Simulation summary

[PBEsol] HfAlNaO4 (I-4) (remark: without LO-TO splitting): highest Γ-point phonon frequency = 839 cm⁻¹
[HSE06] AgLi2Y3 (P4/mmm) (remark: without LO-TO splitting): highest Γ-point phonon frequency = 337 cm⁻¹
[rVV10] FeSi-type RuSi (P213), +3% [001] uniaxial strain, lateral dimensions fixed (remark: without LO-TO splitting): highest Γ-point phonon frequency = 414 cm⁻¹
[r2SCAN] ZnAg2Au (P4/mmm), constrained to the AuCu2Zn lattice (remark: without LO-TO splitting): highest Γ-point phonon frequency = 264 cm⁻¹
[LDA] Pt2YMg (Fm-3m) (remark: without LO-TO splitting): highest Γ-point phonon frequency = 250 cm⁻¹
[r2SCAN] CdPb4STe4 (R3m), shear strain of +2.4% between the [11-20] and [1-100] directions (remark: without LO-TO splitting): highest Γ-point phonon frequency = 192 cm⁻¹
[SevenNet-0 (machine-learned potential)] fluorite-type Ga2Pt, +2% [001] uniaxial strain, lateral dimensions fixed (remark: without LO-TO splitting): highest Γ-point phonon frequency = 133 cm⁻¹
[PET-OMat-S (machine-learned potential)] SnPt2Rh (P4/mmm), +2.4% [110] uniaxial strain, lateral dimensions fixed (remark: without LO-TO splitting): highest Γ-point phonon frequency = 175 cm⁻¹